Simulation summary

SiHCl₃* → SiCl₃* + H* on Si-terminated TaSi₂(10-12) with 7.9 Si/nm² preadsorbed (slab cell with a surface area of 1.53 nm²) was studied in rev-vdW-DF2 (remark: this method missed its lab check on clean surfaces' barriers), where its transition-state energy relative to the adsorbed reactant equals 0.62 eV, its activation barrier for the back reaction starting from separately adsorbed products equals 0.78 eV and its ETS − E(gas-phase reactant) equals 0.13 eV. an N vacancy with added S near the interface of Si3N4 on the polar faces of GaN (1.2 Å into the amorphous Si3N4 from interface 1, the Ga face, (0001), of GaN against Si3N4) was studied in DFT-r2SCAN (remark: one site in one model; not checked against measurements), where its binding energy of S relative to a free S atom (positive if bound), charge state +1 before and after binding equals 5.46 eV, its binding energy relative to an isolated S atom (positive if bound) with the Fermi level at the valence band maximum of GaN equals 4.96 eV, its sulfur binding energy referenced to the isolated atom (Fermi energy at the center of the GaN bandgap, positive if favorable) equals 5.46 eV and its S binding energy relative to the gas-phase atom (positive when bound, electron chemical potential at the GaN CBM) equals 5.17 eV. Within r²SCAN on PBEsol geometries, niobium atoms randomly occupying titanium lattice sites in titanium disilicide in Fddd, orthorhombic (2.9 defects per 100 lattice sites, i.e. 9% of the Ti sublattice) is found to have a DOS at EF of 0.32 states/(eV atom). Within r²SCAN+rVV10 with HSE06 band edges, interstitial Cu in Ge4SeS3 in P-1 (an ordered alloy) (remark: a lower state may be missing; such peaks were too low in GaN) is found to have a luminescence band maximum for radiative capture of a hole by the defect with charge -1 of 0.66 eV. A H interstitial adjacent to Y on the Hf site (Hᵢ–Y(Hf)) in hafnon (hafnium silicate) (ground-state configuration in each charge state) was studied in DFT-HSE06 (remark: not checked against measurements), where its relaxation volume of the defect with charge 0 equals 9.7 Å3, its formation energy sensitivity to equibiaxial tensile strain in the (001) plane for the defect with charge 0, ∂E_form/∂ε equals -186 meV/%, its strain derivative of the defect formation energy for uniaxial stress along [100] (tensile strain positive), charge state 0, minimum over defect orientations equals -111 meV/% and its dE_f/dε for uniaxial stress ∥ [100] (ε > 0 in tension, q = 0, max. over orientations) equals -66 meV/%. Within DFT-r2SCAN, a Zn atom (bonded to 4 O; 3.55 Å from the defect) at an O vacancy with one H 3.6 Å away (charge -1; as H on metal; the missing O was bonded to 2 In and 2 Zn; the metals nearest to the vacant site are In at 1.8 Å, In at 2.1 Å, Zn at 2.3 Å, Zn at 2.4 Å and In at 3.5 Å) in amorphous In-Ga-Zn oxide (In:Ga:Zn = 1:1:4) (remark: such values missed their lab check; a learned potential made the glass; it may ionize in a larger cell; metals trap two of the electrons, and in HSE06 such forms are almost never as stable as charge +1) is found to have a QCC C_Q for Zn-67 of 12.3 MHz and an EFG asymmetry parameter η of 0.78. an antiparallel bilayer of Sb2Te3 midway between AbCaB CbAcB and AbCaB AcBaC stacking (anion positions in capital letters, lowest atomic plane first) was studied in DFT (LDA) (remark: not checked against measurements), where its energy relative to AbCaB CbAcB stacking equals 43.11 meV per unit cell and its spacing of the atomic planes bounding the van der Waals gap equals 2.899 angstrom. Within r²SCAN with HSE06 band edges, a Li interstitial (Liᵢ) in ordered PbZr₀.₅Ti₀.₅O₃ in R3m, rhombohedral (optimal growth conditions for doping, Li at -2.26 eV on a chemical-potential scale where the pure element is 0) (remark: a lower state may be missing; not checked against measurements) is found to have a formation energy (charge +1, Fermi level at VBM) of -1.05 eV and a midgap formation energy of 0.89 eV. the aqueous reaction of HF with GeF₃-NH₂ (a model cluster for the oxidised surface of germanium nitride) that breaks the Ge–N bond (plus 3 explicit H2O, etchant conc. 1 M, proceeding associatively) was studied in r²SCAN-D4/SMD//B3LYP-D4 (remark: this method missed its lab check), where its activation free energy at 25 °C (largest rise from the reactants or any earlier minimum) equals 88.9 kJ mol⁻¹ and its log10 of the pseudo-first-order Eyring rate constant per bond in s⁻¹ at 25 °C and 1 mol/L etchant equals -2.8. Within binary-encounter-Bethe (BEB) theory on G0W0 levels//ωB97X-D3(BJ), gaseous TeMe(OSiMe3) (name: methyl(trimethylsiloxo)tellurium) (remark: not checked against measurements) is found to have a total electron impact ionisation cross-section at 8 eV of 0.0695 Å², a total electron impact ionisation cross-section at 10 eV of 0.744 Å², a total electron impact ionisation cross-section at 12 eV of 1.83 Å², a total electron impact ionisation cross-section at 15 eV of 4.35 Å², a total electron impact ionisation cross-section at 20 eV of 9.86 Å² and a total electron impact ionisation cross-section at 30 eV of 17.2 Å². substitutional Mn on the Ni sublattice at the Σ5 (310)/[001] STGB in fluorite NiSi₂ (1 solute atom per 0.92 nm²) was studied in DFT-PBEsol (remark: not checked against measurements), where its energy of the solute at its most stable segregation site minus that on a substitutional site in bulk NiSi₂ equals 0.45 eV. Cd on the Mg site (Cd(Mg)) in periclase (magnesium oxide) (charge +1, spin 1/2, about D2h symmetry, nucleus: O with 6 Mg at 2.09 to 2.12 Å, 2.94 Å from the atom with the most spin, mean of 4 alike) was studied in DFT-HSE06, where its ¹⁷O A-tensor eigenvalue of smallest magnitude equals 1.05 MHz, its ¹⁷O principal hyperfine coupling constant (middle by magnitude) equals 1.05 MHz, its principal component of A(¹⁷O) with the largest absolute value equals -4.02 MHz and its A_iso^core(¹⁷O) equals 1.34 MHz.